Relaxed structures from a DFT study of these cases:
- an S vacancy with added NH near the interface of amorphous Al2O3 on monolayer MoS2
- an S vacancy near the interface of amorphous Al2O3 on monolayer MoS2

They can include metastable forms and reference structures, such as a clean host or a free molecule. Learned potentials proposed many of the starting structures, and made any amorphous part.

A periodic cell (Al60H9Mo16NO94S31, charge +1, net moment 1 μB), relaxed in HSE06+D3(BJ):
211
Lattice="12.6898 0 0 0 10.9897 0 0 0 19.6064" pbc="T T T"
S 3.53 7.229 1.347
S 3.528 1.738 1.533
S 6.69 1.749 1.538
S 9.865 1.754 1.548
S 5.102 4.487 1.523
S 8.273 4.494 1.534
S 11.462 4.494 1.54
S 0.353 7.244 1.513
S 6.692 7.238 1.526
S 9.856 7.253 1.536
S 1.955 9.977 1.546
S 5.114 9.98 1.525
S 8.282 9.996 1.532
S 11.426 10.001 1.547
S 0.334 1.763 1.604
S 1.929 4.488 1.551
Mo 2.012 6.369 3.019
Mo 5.036 6.356 3.022
Mo 3.538 8.967 3.023
Mo 1.95 0.827 3.074
Mo 5.106 0.82 3.068
Mo 8.271 0.833 3.076
Mo 11.445 0.83 3.096
Mo 0.356 3.602 3.108
Mo 3.524 3.572 3.073
Mo 6.684 3.584 3.073
Mo 9.863 3.594 3.079
Mo 8.268 6.323 3.067
Mo 11.46 6.335 3.053
Mo 0.336 9.071 3.058
Mo 6.698 9.071 3.065
Mo 9.86 9.085 3.083
N 3.527 7.229 3.989
S 0.363 1.746 4.627
S 3.533 1.733 4.602
S 6.68 1.747 4.612
S 9.853 1.76 4.61
S 1.974 4.55 4.605
S 5.083 4.529 4.597
S 8.268 4.5 4.615
S 11.449 4.529 4.602
S 0.394 7.243 4.581
S 6.648 7.238 4.592
S 9.861 7.246 4.595
S 1.957 9.93 4.556
S 5.089 9.943 4.59
S 8.27 9.992 4.618
S 11.457 9.985 4.618
H 11.366 6.401 6.574
H 2.037 10.631 6.575
H 8.199 7.176 6.83
H 9.039 1.782 7.018
H 3.24 2.355 7.298
O 2.276 2.655 7.348
O 11.46 3.412 7.295
O 11.262 6.289 7.526
O 2.318 10.909 7.457
O 10.7 9.036 7.635
O 12.404 0.597 7.847
O 9.46 1.557 7.849
O 4.747 2.048 7.781
O 8.432 7.015 7.752
O 0.877 8.826 7.875
O 6.643 4.585 8.045
Al 11.237 1.939 8.12
O 3.869 4.799 8.116
O 1.061 5.403 8.053
Al 1.377 1.327 8.217
Al 12.056 4.744 8.165
Al 10.127 7.56 8.235
Al 12.113 9.807 8.233
Al 5.269 3.603 8.42
O 2.892 7.594 8.409
Al 2.213 4.063 8.481
Al 1.133 7.163 8.456
Al 2.653 9.437 8.502
O 4.579 9.904 8.453
O 5.678 7.159 8.621
Al 5.191 0.634 8.705
Al 7.142 6.08 8.66
Al 4.084 6.385 8.824
O 6.86 1.067 9.125
O 0.567 2.836 9.181
Al 8.574 1.375 9.409
Al 5.57 8.747 9.404
O 2.381 1.121 9.663
O 10.904 1.914 9.883
O 11.596 4.817 9.858
O 10.149 7.196 9.911
O 0.264 7.292 9.973
O 12.079 9.884 10.008
O 9.399 0.015 10.171
O 5.287 3.381 10.209
O 2.67 3.789 10.16
O 2.199 9.674 10.245
O 7.647 6.187 10.347
O 6.935 9.35 10.268
O 4.889 0.56 10.504
Al 1.661 2.415 10.647
O 8.062 2.555 10.636
O 3.776 6.147 10.557
Al 11.811 3.238 10.68
Al 11.248 0.271 10.797
Al 11.571 6.383 10.781
Al 6.244 1.919 10.872
O 4.686 8.574 10.908
Al 0.624 8.841 10.92
Al 3.163 0.175 10.967
Al 4.045 4.432 11.137
Al 8.282 10.088 11.128
O 0.151 0.98 11.354
Al 8.979 7.137 11.364
Al 3.483 7.544 11.661
O 0.537 3.263 11.823
Al 6.884 5.602 11.816
Al 5.669 9.955 11.77
O 9.232 8.823 11.87
O 7.096 0.171 12.005
O 10.594 3.508 12.018
O 2.639 1.676 12.127
Al 8.874 3.109 12.067
O 10.282 6.201 12.103
O 1.806 7.905 12.101
O 12.613 5.693 12.232
O 5.364 4.957 12.308
O 12.104 8.397 12.297
O 3.952 10.368 12.424
O 10.687 10.826 12.484
O 5.918 2.273 12.627
O 2.92 4.364 12.644
O 7.75 4.302 12.685
O 7.789 6.783 12.767
Al 0.78 1.551 12.892
Al 1.045 4.428 13.094
Al 10.983 4.913 13.091
Al 0.514 7.148 13.121
Al 10.638 9.124 13.075
O 8.862 1.79 13.197
O 6.244 9.014 13.19
O 4.052 7.125 13.331
Al 7.127 1.242 13.623
Al 3.234 2.701 13.624
O 1.44 0.032 13.746
Al 10.36 1.044 13.694
Al 6.125 3.801 13.698
Al 3.175 10.823 13.871
Al 3.435 5.578 14.016
O 12.035 1.549 14.061
O 1.505 2.851 14.121
Al 8.154 5.703 14.12
O 1.607 5.877 14.115
Al 4.95 8.395 14.173
O 12.224 4.344 14.292
O 9.68 4.777 14.304
O 4.375 3.867 14.485
O 9.5 8.631 14.477
O 12.142 7.138 14.638
O 3.762 1.288 14.657
O 6.919 2.604 14.82
O 6.598 5.233 14.807
Al 7.526 9.137 14.757
O 11.745 9.729 14.825
O 6.989 10.895 14.795
O 3.689 9.491 14.918
Al 0.287 10.938 15.059
O 9.822 0.418 15.196
Al 12.621 2.823 15.371
O 6.068 8.239 15.497
Al 0.087 5.637 15.654
O 8.509 6.543 15.722
O 3.679 5.846 15.806
Al 10.157 7.129 15.755
Al 9.947 4.343 16.031
Al 12.581 8.362 15.952
Al 10.058 9.792 16.014
O 1.173 9.62 16.147
O 0.531 1.277 16.225
O 10.837 2.811 16.211
Al 4.463 4.317 16.25
Al 4.117 1.424 16.407
O 11.046 5.674 16.382
O 8.283 9.617 16.421
O 0.71 4.107 16.457
Al 2.902 9.516 16.49
Al 7.104 0.012 16.636
Al 7.065 2.74 16.582
Al 7.132 5.492 16.594
O 1.005 6.994 16.593
Al 9.889 1.386 16.661
O 10.95 8.354 16.739
O 3.394 3 16.814
O 8.378 4.118 16.779
O 5.772 1.301 16.873
O 5.95 4.071 17.048
O 8.201 1.426 17.127
Al 2.672 6.604 17.094
O 3.031 0.187 17.186
Al 5.608 8.066 17.182
O 3.668 8.132 17.296
O 10.612 10.976 17.453
Al 2.003 3.814 17.596
Al 1.384 0.782 17.655
O 6.354 6.636 17.662
O 5.992 9.769 17.69
H 11.384 10.842 18.029
O 2.65 5.279 18.186
H 5.499 10.197 18.393
O 1.548 2.355 18.537
O 0.353 10.827 18.651
H 0.618 10.05 19.136
H 1 2.367 19.337

A periodic cell (Al60H9Mo16NO94S31, charge +1, net moment 1 μB), relaxed in HSE06+D3(BJ):
211
Lattice="12.6898 0 0 0 10.9897 0 0 0 19.6064" pbc="T T T"
S 3.608 7.233 1.354
S 3.601 1.745 1.541
S 5.181 4.491 1.535
S 0.424 7.247 1.53
S 6.774 7.243 1.542
S 5.194 9.985 1.534
S 0.402 1.772 1.624
S 6.771 1.754 1.553
S 9.941 1.759 1.571
S 2.003 4.492 1.563
S 8.354 4.5 1.557
S 11.535 4.501 1.561
S 9.932 7.257 1.559
S 2.026 9.986 1.552
S 8.361 10 1.553
S 11.494 10.005 1.572
Mo 2.092 6.374 3.028
Mo 5.113 6.362 3.033
Mo 3.615 8.972 3.027
Mo 2.024 0.836 3.086
Mo 5.181 0.825 3.076
Mo 8.348 0.837 3.097
Mo 11.518 0.837 3.119
Mo 0.429 3.611 3.128
Mo 3.6 3.577 3.083
Mo 6.76 3.588 3.089
Mo 9.942 3.598 3.102
Mo 8.347 6.33 3.089
Mo 11.532 6.339 3.078
Mo 0.413 9.076 3.068
Mo 6.775 9.076 3.08
Mo 9.931 9.083 3.109
N 3.605 7.236 3.998
S 3.61 1.739 4.61
S 6.752 1.75 4.627
S 0.438 1.754 4.644
S 9.927 1.765 4.636
S 5.157 4.535 4.608
S 8.342 4.503 4.635
S 11.526 4.538 4.629
S 2.054 4.557 4.619
S 0.475 7.243 4.589
S 6.719 7.243 4.607
S 9.941 7.245 4.626
S 2.041 9.939 4.561
S 5.162 9.949 4.599
S 8.341 9.996 4.64
S 11.531 9.987 4.637
H 0.376 8.691 6.608
H 2.142 10.454 6.591
H 8.321 6.883 6.769
H 9.207 2.024 7.132
H 3.27 2.249 7.294
O 2.297 2.522 7.321
O 11.377 3.498 7.323
O 2.275 10.693 7.52
O 0.458 8.753 7.569
O 11.617 6.546 7.694
O 8.494 6.823 7.715
O 10.417 9.123 7.685
O 12.365 0.588 7.817
O 4.764 1.982 7.778
O 9.566 1.64 7.934
O 6.618 4.519 8.014
O 1.066 5.299 8.043
O 3.815 4.75 8.098
Al 11.984 4.87 8.107
Al 1.391 1.205 8.196
Al 11.388 2.055 8.241
Al 10.183 7.505 8.191
Al 11.836 9.893 8.221
Al 0.748 7.065 8.289
O 2.684 7.616 8.292
Al 5.226 3.573 8.399
Al 2.16 3.958 8.445
O 4.681 9.842 8.464
Al 7.108 6.018 8.621
O 5.595 7.089 8.588
Al 2.892 9.388 8.6
Al 5.253 0.6 8.718
Al 3.914 6.386 8.744
O 6.896 1.054 9.148
O 0.538 2.697 9.088
Al 8.606 1.4 9.42
Al 5.646 8.647 9.426
O 2.399 1.061 9.646
O 11.591 4.845 9.85
O 10.1 7.217 9.902
O 10.971 1.936 10.003
O 0.251 7.349 9.954
O 12.08 9.895 9.965
O 2.596 3.711 10.139
O 9.431 0.045 10.188
O 5.24 3.349 10.187
O 2.235 9.629 10.234
O 7.591 6.196 10.316
O 6.972 9.315 10.281
O 4.905 0.519 10.505
O 3.67 6.145 10.497
Al 1.574 2.32 10.615
O 8.057 2.578 10.643
Al 11.296 0.279 10.831
Al 11.719 3.35 10.756
Al 11.539 6.437 10.754
Al 6.245 1.928 10.864
O 4.696 8.539 10.894
Al 0.632 8.847 10.906
Al 3.17 0.182 10.988
Al 3.973 4.418 11.082
Al 8.303 10.108 11.123
Al 8.946 7.167 11.341
O 0.27 0.858 11.369
Al 3.456 7.53 11.635
O 0.476 3.213 11.806
Al 6.837 5.617 11.79
Al 5.672 9.951 11.762
O 9.227 8.842 11.886
O 7.099 0.169 12.003
O 2.64 1.663 12.127
Al 8.831 3.134 12.092
O 10.527 3.588 12.058
O 10.267 6.268 12.109
O 1.794 7.916 12.105
O 12.588 5.694 12.209
O 5.313 4.958 12.251
O 12.099 8.412 12.28
O 3.944 10.346 12.423
O 10.701 10.834 12.494
O 5.909 2.275 12.613
O 2.876 4.361 12.611
O 7.701 4.325 12.687
O 7.748 6.799 12.737
Al 0.787 1.524 12.909
Al 1.01 4.417 13.064
Al 10.949 4.989 13.111
Al 0.5 7.148 13.103
Al 10.633 9.121 13.08
O 8.848 1.801 13.205
O 6.225 9.018 13.193
O 4.033 7.12 13.308
Al 7.107 1.247 13.62
Al 3.215 2.704 13.601
Al 10.343 1.046 13.698
Al 6.092 3.813 13.677
O 1.441 0.031 13.787
Al 3.175 10.825 13.872
O 12.019 1.553 14.049
Al 3.4 5.578 13.989
O 1.483 2.852 14.103
Al 8.1 5.74 14.111
O 1.578 5.869 14.093
Al 4.923 8.39 14.163
O 12.192 4.352 14.279
O 9.637 4.835 14.306
O 4.343 3.881 14.455
O 9.483 8.629 14.483
O 3.76 1.298 14.643
O 12.122 7.137 14.615
O 6.887 2.618 14.808
O 6.547 5.253 14.793
Al 7.493 9.143 14.757
O 11.729 9.726 14.82
O 6.964 10.904 14.794
O 3.665 9.486 14.918
Al 0.271 10.931 15.078
O 9.804 0.415 15.195
Al 12.591 2.827 15.358
O 6.035 8.246 15.495
Al 0.058 5.639 15.638
O 8.448 6.572 15.723
O 3.646 5.855 15.783
Al 10.105 7.139 15.756
Al 12.551 8.355 15.942
Al 9.912 4.355 16.021
Al 10.032 9.793 16.016
O 0.496 1.284 16.228
O 10.8 2.82 16.188
Al 4.434 4.329 16.225
O 1.139 9.619 16.171
Al 4.095 1.434 16.396
O 0.678 4.109 16.444
O 11.011 5.686 16.37
O 8.256 9.626 16.419
Al 2.874 9.522 16.488
Al 7.076 0.021 16.634
Al 7.035 2.752 16.57
Al 7.09 5.505 16.587
O 0.975 6.992 16.575
Al 9.863 1.393 16.655
O 10.922 8.354 16.734
O 3.365 3.01 16.787
O 8.343 4.134 16.765
O 5.748 1.312 16.869
O 5.915 4.08 17.031
O 8.176 1.438 17.116
Al 2.645 6.608 17.077
O 3.005 0.199 17.171
Al 5.572 8.074 17.18
O 3.635 8.136 17.293
O 10.59 10.985 17.451
Al 1.977 3.82 17.579
Al 1.361 0.792 17.655
O 6.309 6.641 17.662
O 5.96 9.778 17.684
H 11.357 10.857 18.037
O 2.622 5.284 18.17
H 5.487 10.199 18.405
O 1.534 2.366 18.529
O 0.343 10.847 18.675
H 0.588 10.028 19.096
H 1.021 2.374 19.353

A periodic cell (Al60H9Mo16NO94S31), relaxed in HSE06+D3(BJ):
211
Lattice="12.6898 0 0 0 10.9897 0 0 0 19.6064" pbc="T T T"
S 3.612 7.191 1.445
S 0.427 7.199 1.537
S 5.195 9.951 1.55
S 0.412 1.73 1.637
S 3.607 1.709 1.563
S 6.771 1.714 1.576
S 9.944 1.714 1.588
S 2.004 4.451 1.574
S 5.19 4.451 1.552
S 8.359 4.455 1.577
S 11.539 4.456 1.577
S 6.778 7.196 1.558
S 9.937 7.209 1.577
S 2.032 9.947 1.561
S 8.362 9.955 1.573
S 11.501 9.957 1.584
Mo 2.063 6.317 3.047
Mo 3.617 8.968 3.048
Mo 2.03 0.791 3.103
Mo 5.181 0.784 3.103
Mo 8.351 0.793 3.116
Mo 11.527 0.789 3.131
Mo 3.603 3.545 3.1
Mo 6.764 3.55 3.113
Mo 0.434 3.569 3.143
Mo 9.949 3.553 3.12
Mo 5.144 6.304 3.058
Mo 8.349 6.284 3.111
Mo 11.545 6.295 3.096
Mo 0.423 9.027 3.081
Mo 6.771 9.031 3.098
Mo 9.939 9.038 3.124
N 3.603 7.197 4.137
S 3.607 1.706 4.633
S 9.938 1.717 4.649
S 2.051 4.521 4.639
S 5.161 4.496 4.634
S 11.533 4.495 4.645
S 0.482 7.204 4.616
S 6.721 7.199 4.63
S 9.951 7.201 4.643
S 2.04 9.89 4.581
S 5.16 9.907 4.624
S 11.545 9.938 4.65
S 0.443 1.71 4.659
S 6.756 1.709 4.651
S 8.352 4.459 4.657
S 8.345 9.948 4.655
H 3.596 7.197 5.15
H 1.983 10.627 6.581
H 8.345 6.957 6.772
H 9.056 1.972 7.07
H 3.218 2.319 7.326
O 11.389 3.502 7.332
O 2.253 2.621 7.364
O 2.274 10.888 7.463
O 11.659 6.564 7.692
O 8.521 6.881 7.717
O 10.565 9.128 7.662
O 12.351 0.634 7.836
O 4.724 2.035 7.784
O 9.458 1.638 7.873
O 0.756 8.88 7.864
O 6.63 4.563 8.011
O 3.849 4.784 8.115
Al 12.014 4.876 8.122
O 1.078 5.332 8.061
Al 1.342 1.303 8.229
Al 11.255 2.023 8.173
Al 10.241 7.537 8.188
Al 12.005 9.863 8.223
Al 0.764 7.129 8.295
O 2.742 7.564 8.284
Al 5.247 3.602 8.409
O 4.556 9.892 8.427
Al 2.196 4.041 8.481
Al 2.513 9.363 8.47
Al 7.121 6.072 8.611
O 5.612 7.133 8.588
Al 5.161 0.609 8.697
Al 3.956 6.407 8.779
O 6.83 1.075 9.129
O 0.508 2.76 9.203
Al 8.549 1.397 9.4
Al 5.522 8.727 9.37
O 2.357 1.092 9.668
O 10.881 1.923 9.93
O 11.579 4.822 9.851
O 10.111 7.208 9.891
O 0.243 7.302 9.998
O 12.034 9.902 10.006
O 9.367 0.036 10.161
O 5.26 3.385 10.198
O 2.634 3.746 10.162
O 6.884 9.351 10.239
O 2.167 9.638 10.233
O 7.602 6.192 10.31
O 4.862 0.536 10.503
O 3.695 6.158 10.529
O 8.031 2.573 10.629
Al 1.617 2.373 10.652
Al 11.791 3.27 10.673
Al 11.535 6.395 10.745
Al 11.23 0.286 10.806
Al 3.131 0.133 10.946
Al 6.216 1.921 10.854
O 4.649 8.564 10.887
Al 0.582 8.836 10.899
Al 3.999 4.444 11.107
Al 8.235 10.097 11.078
Al 8.944 7.139 11.31
O 0.157 0.938 11.381
Al 3.422 7.557 11.635
Al 5.636 9.957 11.731
O 0.503 3.248 11.831
Al 6.846 5.61 11.78
O 9.173 8.83 11.828
O 7.066 0.18 11.981
O 10.567 3.53 12.016
O 2.616 1.663 12.142
Al 8.853 3.123 12.054
O 10.248 6.226 12.092
O 1.762 7.928 12.128
O 12.573 5.697 12.238
O 5.326 4.968 12.279
O 12.058 8.416 12.303
O 3.912 10.343 12.415
O 10.651 10.83 12.485
O 5.89 2.281 12.611
O 2.88 4.38 12.634
O 7.719 4.315 12.665
O 7.753 6.792 12.728
Al 0.759 1.547 12.907
Al 10.559 9.115 13.006
Al 1.009 4.434 13.086
Al 10.959 4.936 13.075
Al 0.463 7.164 13.116
O 8.839 1.802 13.185
O 6.218 9.03 13.165
O 4.014 7.138 13.312
Al 7.101 1.252 13.598
Al 3.206 2.712 13.609
Al 10.334 1.05 13.692
Al 6.097 3.814 13.671
O 1.417 0.041 13.78
Al 3.152 10.84 13.858
Al 3.393 5.596 13.998
O 12.009 1.555 14.072
O 1.481 2.861 14.126
Al 8.127 5.719 14.084
O 1.563 5.884 14.121
Al 4.917 8.415 14.141
O 12.191 4.35 14.292
O 9.653 4.792 14.287
O 9.476 8.655 14.443
O 4.35 3.882 14.463
O 3.746 1.304 14.647
O 12.095 7.152 14.645
Al 7.498 9.151 14.729
O 6.892 2.617 14.799
O 6.573 5.248 14.783
O 6.962 10.91 14.774
O 3.67 9.511 14.913
O 11.723 9.757 14.896
Al 0.27 10.952 15.091
O 9.789 0.434 15.194
Al 12.598 2.836 15.371
O 6.038 8.252 15.467
Al 0.065 5.646 15.643
O 8.489 6.563 15.686
Al 10.149 7.129 15.725
O 3.649 5.858 15.792
Al 9.924 4.35 16.011
Al 12.547 8.382 15.968
Al 10.044 9.799 15.994
O 0.513 1.299 16.244
O 10.812 2.821 16.21
Al 4.444 4.333 16.223
O 1.159 9.629 16.176
Al 4.097 1.441 16.393
O 11.022 5.674 16.376
O 8.258 9.628 16.395
O 0.688 4.119 16.458
Al 2.889 9.534 16.487
Al 7.084 0.026 16.611
Al 7.042 2.756 16.56
Al 7.114 5.51 16.562
O 0.976 7.006 16.588
Al 9.864 1.395 16.658
O 10.904 8.348 16.742
O 3.376 3.02 16.801
O 8.354 4.133 16.757
O 5.752 1.317 16.857
O 5.928 4.089 17.025
O 8.175 1.442 17.116
Al 2.646 6.619 17.082
O 3.02 0.207 17.184
Al 5.588 8.079 17.154
O 3.65 8.142 17.287
O 10.582 10.987 17.456
Al 1.987 3.831 17.591
O 6.339 6.653 17.635
Al 1.375 0.799 17.667
O 5.968 9.782 17.665
H 11.351 10.855 18.036
O 2.625 5.3 18.182
H 5.486 10.206 18.377
O 1.551 2.374 18.544
O 0.349 10.846 18.669
H 0.62 10.084 19.174
H 1.039 2.379 19.368

A periodic cell (Al60H9Mo16NO94S31, charge +1, net moment 1 μB), relaxed in HSE06+D3(BJ):
211
Lattice="12.6898 0 0 0 10.9897 0 0 0 19.6064" pbc="T T T"
S 3.605 7.235 1.356
S 3.601 1.745 1.543
S 5.177 4.492 1.534
S 8.348 4.5 1.546
S 6.767 7.244 1.537
S 0.427 7.25 1.523
S 9.93 7.259 1.548
S 5.188 9.987 1.535
S 8.357 10.001 1.544
S 0.407 1.768 1.618
S 6.764 1.755 1.55
S 9.939 1.759 1.559
S 2.004 4.492 1.561
S 11.537 4.5 1.551
S 2.025 9.984 1.553
S 11.497 10.004 1.561
Mo 2.086 6.375 3.028
Mo 5.11 6.363 3.033
Mo 3.611 8.974 3.031
Mo 2.023 0.832 3.086
Mo 5.178 0.826 3.08
Mo 8.346 0.838 3.087
Mo 11.519 0.833 3.107
Mo 0.43 3.608 3.12
Mo 3.598 3.578 3.084
Mo 6.759 3.591 3.085
Mo 9.938 3.6 3.09
Mo 8.343 6.329 3.079
Mo 11.535 6.342 3.064
Mo 0.41 9.076 3.07
Mo 6.771 9.077 3.076
Mo 9.933 9.088 3.097
N 3.6 7.236 3.998
S 3.605 1.739 4.614
S 0.436 1.751 4.637
S 6.754 1.753 4.624
S 9.931 1.766 4.618
S 5.157 4.536 4.607
S 8.343 4.506 4.627
S 11.524 4.537 4.614
S 2.048 4.557 4.615
S 0.469 7.248 4.592
S 6.722 7.244 4.603
S 9.937 7.249 4.609
S 2.033 9.935 4.568
S 5.161 9.948 4.6
S 8.342 9.998 4.63
S 11.53 9.988 4.631
H 11.332 6.178 6.627
H 2.029 10.676 6.591
H 8.218 7.179 6.832
H 8.862 1.546 6.94
H 3.228 2.329 7.313
O 11.461 3.374 7.257
O 2.27 2.653 7.355
O 2.266 10.936 7.491
O 11.297 6.188 7.59
O 8.455 6.995 7.749
O 10.708 8.985 7.66
O 12.341 0.593 7.837
O 9.352 1.48 7.758
O 4.743 2.063 7.783
O 0.859 8.824 7.895
Al 11.104 1.894 8.011
O 6.675 4.59 8.035
O 3.921 4.834 8.058
O 1.08 5.383 8.059
Al 1.3 1.361 8.23
Al 10.165 7.487 8.238
Al 12.116 4.597 8.257
Al 12.095 9.802 8.25
Al 5.303 3.614 8.41
Al 2.293 4.108 8.407
O 2.871 7.596 8.41
O 4.558 9.922 8.439
Al 1.103 7.146 8.453
Al 2.614 9.443 8.506
O 5.684 7.177 8.605
Al 5.2 0.646 8.697
Al 7.151 6.09 8.657
Al 4.092 6.409 8.806
O 6.861 1.091 9.139
O 0.527 2.862 9.179
Al 8.604 1.407 9.416
Al 5.541 8.761 9.39
O 2.27 1.144 9.697
O 10.706 1.916 9.758
O 11.586 4.702 9.922
O 10.153 7.142 9.918
O 0.228 7.266 9.972
O 12.07 9.918 10.036
O 2.722 3.848 10.092
O 5.306 3.414 10.202
O 2.161 9.691 10.248
O 9.339 10.964 10.168
O 6.889 9.362 10.27
O 7.632 6.194 10.351
O 4.846 0.598 10.479
O 3.798 6.163 10.541
Al 1.707 2.545 10.618
O 8.047 2.559 10.655
Al 11.8 3.033 10.714
Al 11.096 0.242 10.774
Al 11.556 6.286 10.773
Al 3.129 0.199 10.949
Al 6.24 1.927 10.866
O 4.641 8.597 10.889
Al 0.588 8.815 10.919
Al 4.072 4.462 11.132
Al 8.232 10.066 11.146
O 12.499 1.228 11.344
Al 8.982 7.112 11.363
Al 3.464 7.548 11.648
O 0.585 3.322 11.81
Al 6.881 5.608 11.823
Al 5.629 9.962 11.762
O 9.212 8.801 11.859
O 7.053 0.176 12.003
O 2.581 1.697 12.096
Al 8.857 3.103 12.088
O 10.594 3.423 12.063
O 10.258 6.141 12.099
O 1.784 7.893 12.085
O 5.359 4.976 12.321
O 12.595 5.702 12.25
O 12.092 8.419 12.319
O 3.92 10.4 12.404
O 10.611 10.812 12.493
O 5.883 2.283 12.622
O 2.922 4.373 12.624
O 7.735 4.301 12.694
Al 0.712 1.621 12.849
O 7.788 6.78 12.776
Al 1.04 4.458 13.101
Al 10.969 4.869 13.093
Al 0.49 7.157 13.126
Al 10.609 9.12 13.084
O 8.813 1.779 13.209
O 6.216 9.017 13.172
O 4.035 7.134 13.317
Al 7.086 1.24 13.623
Al 3.207 2.71 13.612
O 1.375 0.054 13.656
Al 10.326 1.054 13.691
Al 6.104 3.804 13.7
Al 3.115 10.827 13.843
Al 3.432 5.586 14.008
O 12.005 1.559 14.067
O 1.483 2.868 14.115
Al 8.145 5.691 14.124
O 1.605 5.891 14.115
Al 4.929 8.404 14.163
O 12.214 4.351 14.304
O 9.664 4.752 14.311
O 4.351 3.87 14.483
O 9.471 8.63 14.479
O 3.711 1.286 14.638
O 12.126 7.144 14.646
O 6.881 2.601 14.822
O 6.583 5.232 14.812
Al 7.508 9.136 14.757
O 11.711 9.741 14.821
O 6.962 10.89 14.793
O 3.656 9.499 14.886
Al 0.254 10.96 15.012
O 9.803 0.431 15.203
Al 12.604 2.83 15.378
O 6.045 8.244 15.487
Al 0.063 5.646 15.667
O 8.498 6.534 15.726
O 3.674 5.857 15.798
Al 10.139 7.135 15.763
Al 12.563 8.378 15.946
Al 9.928 4.344 16.043
Al 10.039 9.802 16.014
O 1.162 9.632 16.087
O 0.524 1.277 16.205
O 10.823 2.817 16.231
Al 4.442 4.323 16.25
Al 4.093 1.424 16.386
O 11.025 5.679 16.39
O 8.263 9.619 16.42
O 0.692 4.114 16.466
Al 2.882 9.519 16.465
Al 7.081 0.013 16.632
Al 7.039 2.74 16.583
Al 7.113 5.49 16.596
O 0.988 7.006 16.597
Al 9.867 1.393 16.67
O 10.933 8.365 16.738
O 3.374 2.999 16.802
O 8.356 4.114 16.785
O 5.745 1.299 16.863
O 8.176 1.427 17.13
O 5.927 4.073 17.052
Al 2.659 6.61 17.083
O 3.017 0.185 17.169
Al 5.588 8.07 17.174
O 3.65 8.141 17.278
O 10.588 10.98 17.461
Al 1.372 0.781 17.637
Al 1.991 3.814 17.594
O 6.336 6.643 17.657
O 5.973 9.771 17.685
H 11.363 10.835 18.032
O 2.649 5.28 18.172
H 5.468 10.203 18.378
O 1.539 2.35 18.527
O 0.354 10.802 18.62
H 0.646 10.092 19.187
H 1.007 2.354 19.338
